crystal  symmetry  case  functional  remark  result
wurtzite GaN with Mg on 25% of the cation sites and Ti on 25% of the cation sites  -  stress-free, one quasi-random Ga24Mg12Ti12N48 cell, lowest unconstrained path found for polarization reversal in 48 formula units  r2SCAN  not checked against measurements  polarization switching barrier 79.2 meV per formula unit
AlN  -  C replacing N paired with Li replacing Al, lowest formation energy configuration for each q  HSE06  the pair may not be bound; not checked against measurements  lowest eigenvalue of the elastic dipole tensor in charge state -3, with the Fermi level at the VBM (positive for lattice expansion) -10.9 eV; middle eigenvalue of the elastic dipole tensor, charge state -3, E_F at the valence band maximum (positive for lattice expansion) 27.6 eV; largest elastic dipole eigenvalue at charge -3, Fermi energy at the valence-band maximum (positive if the lattice expands) 27.6 eV
gas-phase dissociative electron attachment e⁻ + WO2(NMe2) → WO2⁻ + NMe2  -  -  PBE0-D3(BJ)//ωB97X-D3(BJ)  not checked against measurements  thermochemical threshold E_th(0 K) 2.21 eV
the reaction H2* → 2 H* on Si-terminated TiSi(210) (axes b < c < a)  -  -  r²SCAN+rVV10//rev-vdW-DF2  not checked against measurements  reaction energy for separately adsorbed reactants and products -0.14 eV
polar orthorhombic (Pca21) HfO2 with Sc on 12.5% of the cation sites and F on 6.25% of the anion sites  -  zero stress, one Hf28Sc4O60F4 special quasirandom structure (SQS)  r2SCAN  not checked against measurements  a 5.243 Å; unit-cell parameter b 5.029 Å; lattice constant c 5.072 Å
bare Mo(110) versus methylated amorphous SiO2 (a model of SiOCH), with 2.8 Si-CH3 and 1.4 OH per nm²  -  initial uptake of bis(ethylcyclopentadienyl)ruthenium after the inhibitor (dimethylamino)trimethylsilane (100 Pa; a layer with a one-molecule gap in each cell wherever it stays, which leaves SiOCH with none), precursor at 10 Pa  transition-state theory on rev-vdW-DF2//r²SCAN+rVV10 (no better than guessing on published processes)  this method missed its lab check on sticking probabilities; first steps on ideal surfaces, not a film's selectivity; one patch of a glass that a learned potential made; the limits are for a further step that takes 1 s or no time; the slab may have a lower form; this approach missed its lab check on selectivity; uptake on Mo(110) may be too high; uptake on SiOCH may be too high  lower bound on log10(r_uptake on Mo(110) / r_uptake on SiOCH) at 150 °C 19.1; upper limit of log10 of the uptake rate on Mo(110) over that on SiOCH at 150 °C 22.0
silicon (100)-(2×1) with a single chlorine on each dimer atom  -  etch step (*Ge)SiCl3 + Cl(g) → *Ge• + SiCl4(g) (Cl• breaking the last Si-Ge back bond, from the Si side; once the site has reacted with 2 Cl2; Ge in place of three of the site's Si neighbours), 1.18 nm² slab cell  HSE06-D3(BJ)//r²SCAN+rVV10 with a ωB97M-V cluster correction  r2SCAN+rVV10 missed its lab check on barriers; a lower path may exist; includes the strain of a crowded layer; semilocal DFT tends to lower or remove radicals' barriers; without the halogen atom's spin-orbit coupling  transition state energy with respect to the separated reactants 0.61 eV
the gas-phase dissociative ionization e⁻ + IrI(CO)3 → Ir(CO)3 + I⁺ + 2 e⁻  -  -  PBE0-D3(BJ)//ωB97X-D3(BJ)  not checked against measurements; includes a large, rough spin-orbit shift  thermochemical threshold E_th(0 K) 13.36 eV
AlNi  No. 221  interstitial O, lowest-energy site, O referenced to gas-phase O2  PBEsol on rescaled r²SCAN geometries  not checked against measurements  solution energy without ZPE correction -0.63 eV; energy of solution corrected for zero-point vibrations using r2SCAN frequencies -0.58 eV
the gas-phase protolysis AlF3 + HCl → AlClF2 + HF  -  -  r²SCAN-D4//ωB97X-D3(BJ)  the same calculation in ωB97M-V missed its lab check on activation energies; the saddle lies below the separated products  298 K activation enthalpy for the singlet channel measured from the separated-reactant asymptote -41.0 kJ/mol
baddeleyite-type HfO2  -  Ag replacing Hf, spin state with total moment 0 μB for defect charge +1 and 1 μB for defect charge 0  HISS  one charge is never the lowest (negative U); such values missed their lab check  energy released on relaxing charge state 0 from the equilibrium geometry of charge state +1 to its own 1.56 eV
an isolated pair of neutral As and Rb atoms  -  lowest electronic state found, spin-unrestricted  scalar-relativistic r²SCAN  -  expectation value of the total spin-squared operator S² at r = 0.3 Å 2.00; expectation value of the total spin-squared operator S² at r = 0.35 Å 2.00; expectation value of the total spin-squared operator S² at r = 0.4 Å 2.01; expectation value of the total spin-squared operator S² at r = 0.45 Å 2.01; expectation value of the total spin-squared operator S² at r = 0.5 Å 2.01; expectation value of the total spin-squared operator S² at r = 0.6 Å 6.01